Calculated properties

Ag3GeS4 (I-42m), neutral He in an interstitial position, 32-atom cell, from the pure elements / PET-OMAD-S (machine-learned potential) / defect formation enthalpy ΔHf 0.8 eV
Pd8AuSn2 (Immm), neutral Pd-on-Sn antisite defect, 33-atom cell, from the pure elements / DFT-r2SCAN / defect formation enthalpy ΔHf 2.5 eV
(101)-oriented NbW3Mo2 surface (P4/mmm), 12.0 Å film / DFT-r2SCAN / mean NN distance 2.668 Å / height difference between the highest and lowest nuclei in the film 10.70 Å / minimum interatomic distance 2.579 Å
Rh4CoNi5 (C2/m), (100) surface, 19.1 Å film / DFT-HSE06 / calculated Eg 0.0 eV
Bi8Te3 (C2/m), In substituting for Bi (site 4 of 4), 1 in 24 / PET-OMat-S (machine-learned potential) (remark: doubtful: it includes the strain energy of another functional's geometry) / substitutional energy 0.6 eV
Sr2AuZn4Ge3 (C222), K substituting for Sr, 1 in 6 / r²SCAN+D3(BJ)+SOC / DOS within ~0.4 eV of EF 0.296 states/eV per atom
(100)-oriented SmCuSb2 surface (P4/nmm), 4.3 Å film / DFT-r2SCAN / DOS within ~0.2 eV of EF 0.929 states/eV per atom / spin polarization near the Fermi level 73.94 % / maximum local spin moment 5.716 μB
CaRhGeSi2 (I4mm), (100) surface, 4.2 Å film / SCAN+rVV10 (remark: doubtful: it includes the strain energy of another functional's geometry) / γ_surf 1.3 J/m²
(11-20)-oriented BaRh2In surface (R-3m), 11.5 Å film / optB86b-vdW / calculated Eg 0.0 eV
β-PbO, Re substituting for Pb, 1 in 16 / PET-OMat-S (machine-learned potential) (remark: doubtful: it includes the strain energy of another functional's geometry) / substitutional energy 2.2 eV
SbPS3 (Pmn21) / rev-vdW-DF2 (remark: doubtful: the cell and its end members may not have kept one structure) / formation energy referenced to the Pnma phases of Sb2S3 and P2S3 50.00 meV atom⁻¹
(110)-oriented Ba2HgAsBi surface (Cmc21), 9.2 Å film / HISS / calculated Eg 1.1 eV
Sc2ZnVO6 (P1) / DFT-r2SCAN / maximum local spin moment 0.800 μB
langasite-type Ca3Ga3Si2TaO14 / DD-r²SCANH / calculated width of the largest electronic gap close to EF 7.555 eV / calculated ε(lowest unoccupied) − ε(highest occupied) 7.555 eV
YScTa2O8 (C2) / DFT-r2SCAN / length of lattice vector a 6.874 Å / b-axis lattice constant 10.78 Å / length of lattice vector c 5.006 Å
ScCoPdZn (F-43m), neutral O in an interstitial position, 32-atom cell, from the pure elements / DFT-HSE06 (remark: doubtful: it includes the strain energy of another functional's geometry) / defect formation enthalpy ΔHf -1.8 eV
MgMnIn4Se8 (R3m), I substituting for Se (next to 4 In), 1 in 16 / DFT-r2SCAN (remark: not the ground state) / DOS within ~0.4 eV of EF 0.086 states/eV per atom / spin polarization near the Fermi level -32.55 % / total spin moment ms of the cell 9.571 μB / maximum local spin moment 4.479 μB
Pt3Ni5GeSi3 (Pm), neutral Ge-on-Si antisite defect (next to 6 Ni and 3 Pt), 24-atom cell / r²SCAN+rVV10 / DOS within ~0.4 eV of EF 0.226 states/eV per atom
Zr2Pt2GaSb (I-42d) / revTPSS (remark: doubtful: it includes the strain energy of another functional's geometry) / E_f -1.0 eV/atom
Ga5AlP3Sb3 (Pmm2), neutral P vacancy (site 2 of 3), 24-atom cell / DFT-PBEsol (remark: doubtful) / total spin moment ms of the cell 0.452 μB / maximum local spin moment 0.044 μB
Au3Sb2 (R-3m), Pb substituting for Sb, 1 in 14 / DFT-HSE06 / DOS within ~0.4 eV of EF 0.371 states/eV per atom
KZnP (P63/mmc) / r²SCAN+rVV10 / E_f -0.6 eV/atom
(001)-oriented LaRh4In6 surface (I-42m), 14.9 Å film / r²SCAN+SOC / workfunction 4.2 eV
ordered Sc0.5In0.5N (C2/c), C substituting for N (next to 3 In and 3 Sc), 1 in 16 / r²SCAN+D3(BJ) / substitutional energy 3.7 eV